Co2RuNiCu3 [Amm2]
functional: DFT-r2SCAN
electronic density of states near the Fermi level (within about 0.4 eV): 0.732 states/eV per atom
spin polarization ratio near the Fermi energy: -42.26 %
maximum spin magnetic moment on a single atom: 1.991 μB

PdNi4AlP [P4/mmm], Ge_Al, 1 out of 4
functional: DFT-HSE06
electronic density of states near the Fermi level (within about 0.4 eV): 0.206 states/eV per atom